CsCrSnSe₄ (Pm) by r2SCAN+rVV10 → mean Bader charge (Cs) 0.81 e, mean Bader charge (Cr) 1.28 e, mean Bader charge (Sn) 1.40 e, mean Bader charge (Se) -0.87 e
CsScGeS₄ (P2₁/m) by r2SCAN+rVV10 → mean Bader charge (Cs) 0.84 e, mean Bader charge (Sc) 1.89 e, mean Bader charge (Ge) 1.41 e, mean Bader charge (S) -1.04 e
Zr₆CO (P3̄1c) by r2SCAN meta-GGA → mean Bader charge (Zr) 0.64 e, mean Bader charge (C) -2.34 e, mean Bader charge (O) -1.52 e
Cs₂KI₃ (P3̄m1) by r2SCAN+rVV10 → mean Bader charge (Cs) 0.81 e, mean Bader charge (K) 0.84 e, mean Bader charge (I) -0.82 e
TiAu₄Al (Cmmm) by r2SCAN meta-GGA → mean Bader charge (Ti) 1.60 e, mean Bader charge (Au) -0.87 e, mean Bader charge (Al) 1.89 e
Na2AgInI6 (R3) by r2SCAN+rVV10 → mean Bader charge (Na) 0.86 e, mean Bader charge (Ag) 0.36 e, mean Bader charge (In) 1.23 e, mean Bader charge (I) -0.55 e
C16H12I2N4O2 (P-1) by r2SCAN+rVV10 → mean Bader charge (C) 0.23 e, mean Bader charge (H) 0.18 e, mean Bader charge (O) -1.24 e, mean Bader charge (N) -0.90 e, mean Bader charge (I) 0.13 e
NaSr₂CeS₄ (P2/m) by r2SCAN+rVV10 → mean Bader charge (Na) 0.86 e, mean Bader charge (Sr) 1.51 e, mean Bader charge (Ce) 1.88 e, mean Bader charge (S) -1.44 e
MnNi₉Zn₂ (P4/mmm) by r2SCAN meta-GGA → mean Bader charge (Mn) 0.69 e, mean Bader charge (Ni) -0.15 e, mean Bader charge (Zn) 0.31 e
YAgP₂ (P4/nmm) by r2SCAN meta-GGA → mean Bader charge (Y) 1.82 e, mean Bader charge (Ag) 0.08 e, mean Bader charge (P) -0.95 e
Pd3Au2In8 (Cmmm) by r2SCAN meta-GGA → mean Bader charge (Pd) -0.73 e, mean Bader charge (Au) -1.07 e, mean Bader charge (In) 0.54 e
ZnSnP2O7 (P-1) by r2SCAN meta-GGA → mean Bader charge (Zn) 1.46 e, mean Bader charge (Sn) 1.54 e, mean Bader charge (P) 3.87 e, mean Bader charge (O) -1.53 e